Crystal; Space group; experiment; Functional; Remark; Result
Na13AgNi2O9; P3; -; PBE+U; -; maximum spin magnetic moment on a single atom 1.780 Bohr magnetons
TaTiIr2; P4/mmm, No. 123; -; GGA-PBE; doubtful: it includes the strain energy of another functional's geometry; formation enthalpy -0.7 eV per atom
rock-salt caesium chloride; -; CsCl (Pm-3m): band gap = 8.3 eV; GW (G₀W₀@PBE); -; calculated lowest direct bandgap 7.515 eV
CdPb; P-6m2, No. 187; -; revTPSS; -; electronic DOS in a window of about ±0.2 eV centered on the Fermi energy 0.451 states/eV per atom